DFT results

| crystal | case | method | theoretical E_gap [eV] | experimental value |
|---|---|---|---|---|
| indium phosphide | shear strain of +3.6% between the [110] and [001] directions | HSE06 hybrid DFT | 1.25 | unstrained InP (cubic (-43m), F-43m): band gap = 1.35 eV |